DFT results

crystal & symmetry & system & functional & remark & result \\
\hline
amorphous HfO2 with 6.7 OH/nm² & - & HfCl4 adsorbed on a full inhibitor layer of methanesulfonic acid (bound by MeSO3H + OH* → CH3SO3* + H2O; 4.2 per nm²), less one molecule per cell,, A = 1.19 nm², P = 10 Pa & transition-state theory on optB88-vdW//r²SCAN+rVV10 & not checked against measurements; one patch of a glass that a learned potential made; the reference layer relaxed to a lower form; with estimated vibrations & log10 of the equilibrium fractional coverage by the intact molecule at 250 °C, ignoring reactions -2.1 \\
w-AlN with 12.5% Zr and 4.17% compensating vacancies on the cation sublattice & - & cell and ions relaxed to zero stress, one Al40Zr6N48 SQS cell, single ferroelectric domain & PBEsol & not checked against measurements & e33 2.48 C m⁻²; e31 -0.60 C m⁻²; e15 -0.28 C m⁻²; e31,f -1.72 C m⁻² \\
zincite (ZnO) & - & chromium on the zinc site, charge +2, spin 1, about C3v symmetry, nucleus: O with 4 Zn at 1.94 to 1.99 Å, 3.77 Å from the atom with the most spin, mean of 3 alike & r²SCAN on HSE06 geometries & in a test radical the isotropic part was over 25% off the all-electron value & isotropic ¹⁷O HFCC -0.42 MHz; ¹⁷O anisotropic hfi parameter (A∥ − a)/2 -0.17 MHz \\
Si(110) slab with one H adsorbed on each Si atom of the top layer & - & Si2H6 adsorbed, 1.25 nm² of surface per supercell & ωB97M-V//r²SCAN+rVV10 & not checked against measurements & non-dissociative adsorption energy (negative if bound) -0.30 eV \\
monoclinic As2Se3 & - & carbon on the arsenic site, 4e Wyckoff site, 3 Se neighbours, mean distance 2.42 Å & DD-RSH-CAM & this method missed its lab check on levels & zero-phonon line for hole capture in charge state -1 1.59 eV; relaxation energy E_rel (hole capture, initial charge -1) 0.21 eV; mean phonon energy E_ph for capture of a hole by the -1 charge state 35 meV; classical barrier height E_b for nonradiative h⁺ capture at q = -1 2.33 eV; vertical emission energy for radiative hole capture by the -1 state 1.38 eV; spectral width of the emission at T = 300 K (h⁺ capture, initial q = -1) 0.26 eV \\
tailed-C7 adsorbed on Ru(0001) & - & tailed-C7: a ring of six bare carbon atoms with a seventh on it & rev-vdW-DF2 & - & nearest surface Ru distance from adsorbate C 1.96 Å; longest intra-adsorbate C-C bond length 1.52 Å \\
reaction Mo((CH3)3CN)* → MoN* + CH3C(CH3)CH3* on Mo/N-terminated β-Mo2N(001) & - & - & r²SCAN+rVV10//rev-vdW-DF2 & this method puts whole depositions too far uphill; the program warned about an electronic state & reaction energy for separately adsorbed reactants and products -0.06 eV \\
3C-SiC & F-43m & beryllium on the carbon site & DD-RSH-CAM & a charge may not be stable & zero-phonon line for hole capture in charge state 0 1.38 eV; relaxation energy E_rel (hole capture, initial charge 0) 0.42 eV; mean phonon energy E_ph for capture of a hole by the 0 charge state 78 meV; lower limit of the Huang-Rhys parameter for hole capture at q = 0 5.3; classical barrier height E_b for nonradiative h⁺ capture at q = 0 0.55 eV; vertical emission energy for radiative hole capture by the 0 state 0.96 eV \\